## WNiCu2 (Pmc21)
r²SCAN results
net spin moment: 0.0 Bohr magnetons per atom

## PbTiO3 (P2/c)
r2SCANh results
theoretical band gap: 3.9 eV

## monoclinic NiSn2Te3 (P2_1/m)
r2SCAN+rVV10 results
mass per unit volume: 6.78 g/cc
decomposition energy ΔEd (compound minus competing phases): 47 meV per atom
cohesive energy (E_coh): 3.46 eV atom⁻¹
electronic DOS g(EF): 0.26 per eV per atom

## triclinic Mn2As2Se5 (P-1)
r2SCAN+rVV10 results
largest local moment: 4.30 μB
magnetisation μ0M: 0.00 T
energetic preference for ferromagnetism over the lowest-lying alternative ordering: -42.6 meV per magnetic atom

## monoclinic VB2O4 (P2_1), start: r²SCAN
G₀W₀@r2SCAN results
r2SCAN+G0W0 band gap: 4.75 eV
minimum spin-conserving direct band gap (r2SCAN+G0W0): 4.75 eV
CBM spin splitting (G0W0, r²SCAN starting point): 0.00 eV
energy separation between the spin-up and spin-down valence band maxima in single-shot GW starting from r2SCAN: 0.00 eV

## orthorhombic Ta2PtSn3 (Cmmm)
r²SCAN results
net spin moment: 0.0 Bohr magnetons per atom

## monoclinic B3O3N (Cm)
r²SCAN results
modulus of rigidity: 45 GPa
Young's modulus: 111 GPa

## orthorhombic Li5BiO (Pna2_1)
r2SCAN+rVV10 results
formation energy from the elements: -1.2 eV atom⁻¹

## trigonal Ge2BN3Cl2 (P321), non-spin-polarized
r2SCAN+rVV10 results
V/N: 20 Å^3/atom

## monoclinic Hf2B (C2/m)
r²SCAN results
V/N: 16 Å^3/atom

## monoclinic PrZn3MnN4 (C2/m)
r²SCAN results
formation energy from the elements: -0.5 eV atom⁻¹

## rhombohedral Ca2CuGeAs2 (R3m)
a learned potential, on a structure that the potential relaxed and DFT didn't results
equilibrium volume V0 from ML force field relaxation only (no DFT relaxation): 22.07 Å^3/atom
energy of formation ΔEf from a machine-learned interatomic potential at the geometry optimized with that potential rather than DFT: -0.700 eV atom⁻¹
ML-potential decomposition energy (negative if stable, structure relaxed by the potential and not by DFT): 164 meV per atom

## orthorhombic gallium ferrite, (010) surface
r2SCAN+U results
surface energy: 1.4 J/m²

## trigonal Ir2Zn3Sn5 (P-3)
r²SCAN results
V/N: 21 Å^3/atom

## Pt2TcO6 (P-31m)
r²SCAN results
spin-spiral stabilization energy relative to the most stable collinear configuration: 0.2 meV per magnetic atom

## BaPdAl2O5 (I212121)
r²SCAN results
V/N: 14 Å^3/atom

## orthorhombic BaTa2Se4 (Pmm2)
r2SCAN+rVV10 results
mass per unit volume: 7.83 g/cc
decomposition energy ΔEd (compound minus competing phases): 32 meV per atom
cohesive energy (E_coh): 5.56 eV atom⁻¹

## monoclinic CoGeS3 (Cc)
HSE results
theoretical lowest direct bandgap: 2.43 eV

## orthorhombic SrV3Si2 (Cmcm)
r²SCAN results
largest local moment: 1.52 μB
magnetisation μ0M: 0.00 T
modulus of the electron spin polarization P(EF): 0.00 %
energetic preference for ferromagnetism over the lowest-lying alternative ordering: -37 meV per magnetic atom

## rhombohedral YSi5 (R-3m)
r²SCAN results
mass per unit volume: 3.08 g/cc
decomposition energy ΔEd (compound minus competing phases): 57 meV per atom
cohesive energy (E_coh): 4.84 eV atom⁻¹
electronic DOS g(EF): 0.20 per eV per atom

## Ca8La4Ni3Ti6N18 (C2/m), double counting: fixed, bands: pbesol, kelvin: 300
PBEsol+DMFT at 300 K with a fixed double counting results
magnetic-ion character at the poorer band edge in DMFT, set to 0 if gapless or if a wide band determines the gap: 0.00 %

## triclinic MnAl2Sn (P1)
r²SCAN results
largest local moment: 3.40 μB
magnetisation μ0M: 0.00 T
modulus of the electron spin polarization P(EF): 0.00 %
energetic preference for ferromagnetism over the lowest-lying alternative ordering: -64 meV per magnetic atom

## tetragonal Ru2IrO6 (P4_2/mnm)
r²SCAN results
largest local moment: 0.59 μB
magnetisation μ0M: 0.00 T
modulus of the electron spin polarization P(EF): 0.00 %
energetic preference for ferromagnetism over the lowest-lying alternative ordering: -14 meV per magnetic atom

## Zn2FeScO5 (Pnma)
r2SCAN+U results
formation energy from the elements: -2.3 eV atom⁻¹